DFT results

DFT (r2SCAN) predicts that Fe₃Pd₂Pt₂ (space group C2/m, No. 12) has a magnetic polarization J of 1.27 T and a spin polarisation at the Fermi level of -58 %.

DFT (r2SCAN) predicts that V₂MoMn (space group Fm3̄m, No. 225) has a magnetic polarization J of 0.098 T and a spin polarisation at the Fermi level of -23 %.

DFT (r2SCAN) predicts that PuNi₄Cd (space group F4̄3m, No. 216) has a magnetic polarization J of 0.057 T and a spin polarisation at the Fermi level of 3 %.

DFT (r2SCAN) gives YHfNi₁₀ (space group Pmmm, No. 47) a magnetic polarization J of 0.26 T and a spin polarisation at the Fermi level of -47 %.

r2SCAN+U gives Rb₆ZnCoO₅ (space group Cm, No. 8) a magnetic polarization J of 0.12 T.

r2SCAN+rVV10 gives BiPuCl₆ (space group R3̄, No. 148) a magnetic polarization J of 0.25 T.

DFT (r2SCAN) gives Al₆Am₄O₁₂Te (space group I4̄3m, No. 217) a magnetic polarization J of 0.80 T.

r2SCAN+U+rVV10 gives C2H12F4N2O2V (space group P21) a magnetic polarization J of 0.064 T.

DFT (r2SCAN) predicts that Ra₂YbAg₅S₆ (space group C2/m, No. 12) has a magnetic polarization J of 0.027 T and a spin polarisation at the Fermi level of -59 %.

r2SCAN+rVV10 predicts that CsNpSe₂ (space group P6₃/mmc, No. 194) has a magnetic polarization J of 0.34 T.

r2SCAN+U predicts that LaCu₃O₄ (space group Pm3̄n, No. 223) has a magnetic polarization J of 0.24 T and a spin polarisation at the Fermi level of -100 %.

DFT (r2SCAN) predicts that Cu₂PaF₈ (space group I4̄2m, No. 121) has a magnetic polarization J of 0.083 T and a spin polarisation at the Fermi level of -100 %.

DFT (r2SCAN) predicts that τ-Nb₂Co₂₁B₆ has a magnetic polarization J of 1.02 T and a spin polarisation at the Fermi level of -39 %.

r2SCAN+U predicts that SrMnF₆ (space group R3̄, No. 148) has a magnetic polarization J of 0.30 T.

r2SCAN+U predicts that Ca₃Mn₂V₃O₁₂ (space group Ia3̄d, No. 230) has a magnetic polarization J of 0.52 T and a spin polarisation at the Fermi level of 100 %.

DFT (r2SCAN) gives Ca₈PdZn₂ (space group C2/m, No. 12) a magnetic polarization J of 0.015 T and a spin polarisation at the Fermi level of 0.0 %.

r2SCAN+U predicts that Na2RaFeV2O8 (space group C2/m) has a magnetic polarization J of 0.24 T.

r2SCAN+U gives RbPbMoF₆ (space group Imma, No. 74) a magnetic polarization J of 0.21 T.

DFT (r2SCAN) gives Sc₃FePd₂ (space group P4/mmm, No. 123) a magnetic polarization J of 0.14 T and a spin polarisation at the Fermi level of -28 %.

r2SCAN+U predicts that Zn₃Cr₃O₈ (space group R3̄m, No. 166) has a magnetic polarization J of 0.64 T and a spin polarisation at the Fermi level of 100 %.

DFT (r2SCAN) predicts that TlEuMo₂O₈ (space group P4/nnc, No. 126) has a magnetic polarization J of 0.38 T.

DFT (r2SCAN) predicts that Ca₂La₃Sn₄ (space group P2₁/c, No. 14) has a magnetic polarization J of 0.034 T and a spin polarisation at the Fermi level of 51 %.

DFT (r2SCAN) gives Fe2NiPt (space group I-4m2) a magnetic polarization J of 1.68 T and a spin polarisation at the Fermi level of -64 %. Measurements on Fe2NiPt (L1_0, P4/mmm) find a saturation magnetisation of 1.66 T (film on MgO, nominal 25 at.% Ni, SQUID magnetometry).

r2SCAN+U gives BaSrCo₂O₆ (space group P6̄m2, No. 187) a magnetic polarization J of 0.18 T.